Formula, Case, Method, Remark, Core-level Sb 3d5/2 binding-energy shift (relative to Sb bonded to 3 O in gaseous Sb(OEt)3) [eV], Final-state (screening) part of the Sb 3d5/2 shift (relative to Sb bonded to 3 O in gaseous Sb(OEt)3) [eV]
α-cristobalite SiO2(101) with 4.9 single silanols per nm², "Sb atom (in C4H10O2Sb; bonded to 2 O, and to O of the surface) of the adsorbed product of the step O-H* + Sb(OEt)3 → O-Sb(OEt)2* + EtOH, coverage 0.61 per nm²", r²SCAN ΔSCF on r²SCAN+rVV10 geometries, "not checked against measurements; the product may have lower forms; less sure, as electrons probably drifted into a level that the hole pulls down", 0.23, -0.55